DFT results

Task: estimate the rVV10 result for SrBi2O4 in R-3m (+4.5% uniaxial strain along [11-20]).
Answer: strain energy per atom 4.611 meV/atom and uniaxial tensile stress (negative in compression) 1.661 GPa

Task: estimate the r2SCAN+D4 result for BiGaO3 in Pcca (-1.2% uniaxial strain along [001]).
Answer: strain energy per atom 0.450 meV/atom and uniaxial tensile stress (negative in compression) -0.870 GPa

Q: What does r²SCAN give for Ag2AsS3 in Imm2 (-4.5% biaxial strain in the (100) plane, other dimensions held)?
A: The strain energy per atom is 32.73 meV/atom and the ⟨σ_∥⟩ (tension positive) is -5.678 GPa.

Task: estimate the rVV10 result for Sb4Se3 in R-3m (-2% uniaxial strain along [1-100]).
Answer: strain energy per atom 2.025 meV/atom and uniaxial tensile stress (negative in compression) -1.044 GPa